Computed values

The reaction MoCl5 → MoCl4* + Cl* at a full inhibitor layer of (dimethylamino)trimethylsilane (bound by SiMe3(NMe2) → SiC5H14N* + ½ H2; 2.2 per nm²), less one molecule per cell, on clean (10-10) facet of Ru (0.92 nm² surface unit cell) was studied in r2SCAN+rVV10 (remark: r2SCAN+rVV10's magnetism here may be an artefact), where its TS bond length of the reacting Mo–Cl pair equals 2.79 Å, its TS bond length of the reacting Mo–Ru pair equals 2.70 Å and its TS bond length of the reacting Cl–Ru pair equals 2.39 Å.

The reaction Ru(dmbd)(CO)3 → Ru(dmbd)(CO)2* + CO (Ru(dmbd)(CO)3 = tricarbonyl(2,3-dimethylbutadiene)ruthenium) on amorphous HfO2 with no terminating surface groups (1.19 nm² surface unit cell) was studied in rev-vdW-DF2//r2SCAN+rVV10 (remark: r2SCAN+rVV10 missed its lab check on barriers; a lower path may exist; one patch of a glass that a learned potential made), where its activation barrier relative to the adsorbed state equals 1.32 eV and its transition-state energy referenced to the reactants at infinite separation equals 0.29 eV.

Bis(hexafluoroacetylacetonato)copper adsorbed on OH-terminated amorphous SiO2 (4.1 OH nm⁻²) (2.90 nm² surface unit cell) was studied in rev-vdW-DF2//r2SCAN+rVV10 (remark: not checked against measurements; one patch of a glass that a learned potential made; the slab has a lower form), where its molecular adsorption energy, E(surface + molecule) − E(surface) − E(molecule) equals -1.10 eV.

The reaction Ta(NtBu)(NMe2)3 → C10H26N4Ta* + H* (by C-H scission; Ta(NtBu)(NMe2)3 = (tert-butylimido)tris(dimethylamido)tantalum) at a full inhibitor layer of aniline (bound by aniline → C6H6N* + ½ H2; 2.7 per nm²), less one molecule per cell, on clean (110) facet of W (1.48 nm² surface unit cell) was studied in r2SCAN+rVV10, where its TS bond length of the reacting C–H pair equals 1.51 Å, its TS bond length of the reacting H–W pair equals 1.82 Å and its TS bond length of the reacting C–W pair equals 2.54 Å.

The reaction [C6H6N]* + NiCp2 → C5H5* + [C6H6N]Ni(C5H5) (NiCp2 = bis(cyclopentadienyl)nickel) at a full inhibitor layer of aniline (bound by aniline → C6H6N* + ½ H2; 4.5 per nm²) on clean (100) surface of TiN (surface cell area 1.78 nm², p = 10 Pa) was studied in transition-state theory on optB88-vdW//r2SCAN+rVV10 (remark: not checked against measurements; a structure isn't fully relaxed; from a constrained structure, not a true saddle; its electronic state is in doubt; with estimated vibrations), where its Arrhenius activation energy referenced to the adsorbed state at 250 °C equals 4.52 eV and its log10 of the first-order rate constant for reaction of the adsorbed species, in s⁻¹, at 250 °C equals -30.6.

Within transition-state theory on ωB97M-V//r2SCAN+rVV10, the reaction C6H15Si* + H2 → C6H16Si + H* at a full inhibitor layer of butyl(dimethylamino)dimethylsilane (bound by SiMe2(nBu)(NMe2) + H* → SiC6H15* + C2H7N; 2.7 per nm²) on OH-terminated amorphous Al2O3 (7.2 OH nm⁻²) (surface cell area 1.11 nm², p = 10 Pa) (remark: r2SCAN+rVV10 missed its lab check on layers' densities and losses; one patch of a glass that a learned potential made; the slab has a lower form; with estimated vibrations) is found to have a log10 of the net rate per site in s⁻¹ at 150 °C, ignoring competing reactions of -25.6, a log10 of the net rate per site in s⁻¹ at 250 °C, ignoring competing reactions of -20.2, a log10 of the net rate per site in s⁻¹ at 350 °C, ignoring competing reactions of -16.6 and a log10 of the net rate per site in s⁻¹ at 450 °C, ignoring competing reactions of -14.0.

The reaction Mo(CO)6 → Mo(CO)5* + CO* at a full inhibitor layer of acetic acid (bound by AcOH → C2H3O* + O* + ½ H2; 3.9 per nm²), less one molecule per cell, on clean (110) facet of Mo (surface cell area 1.54 nm², p = 10 Pa) was studied in transition-state theory on rev-vdW-DF2//r2SCAN+rVV10 (remark: not checked against measurements; from a constrained structure, not a true saddle; no saddle was found; the product can fall back, so it assumes a further step that takes 1 s; with estimated vibrations), where its log10 of the net rate per site in s⁻¹ at 150 °C, ignoring competing reactions equals 3.1, its log10 of the net rate per site in s⁻¹ at 250 °C, ignoring competing reactions equals -0.4 and its log10 of the net rate per site in s⁻¹ at 350 °C, ignoring competing reactions equals -2.8.

Within optB88-vdW//r2SCAN+rVV10, the reaction Si-H* + Hf(MeCp)2Me(OMe) → Si-Me* + HfH(MeCp)2(OMe) (Hf(MeCp)2Me(OMe) = methoxo(methyl)bis(methylcyclopentadienyl)hafnium) on SiC (4H polytype, (0001) surface, one H bound to each top Si) (0.98 nm² surface unit cell) (remark: r2SCAN+rVV10 missed its lab check on barriers; a lower path may exist; on the hexagonally stacked one of this polytype's two terraces) is found to have an activation barrier relative to the adsorbed state of 2.57 eV and a transition-state energy referenced to the reactants at infinite separation of 1.72 eV.